rhombohedral Ca2F3Cl [R3m, #160], at 4 GPa
functional: HSE06@PBE
calculated E_g: 7.69 eV

4H-SiC [P63mc], +1.5% biaxial strain in the (0001) plane
functional: HSE06@PBE
calculated E_g: 3.14 eV
experiment: unstrained SiC (4H, P63mc): band gap = 3.26 eV (below 5 K)